First-principles data

[r²SCAN] Ti at the Cu/β-Si3N4 coincidence phase boundary, (111) plane of Cu against (0001) plane of β-Si3N4, minimum-energy site, areal solute density 1/0.50 nm⁻², commensurate 9:1 surface cells, θ = 0°, ε(Si3N4) = -0.3%, -0.3% (remark: an idealized interface, with no sites tried inside the Si3N4): nearest N neighbour distance from the Ti solute = 1.93 Å, nearest Cu neighbour distance from the Ti solute = 2.50 Å, nearest Si neighbour distance from the Ti solute = 2.63 Å, net atomic charge of the Ti solute (Bader) = 1.49 e, local magnetic moment of the Ti solute from Hirshfeld analysis = 0.00 Bohr magnetons, site volume of the Ti solute from Voronoi tessellation = 12.8 Å3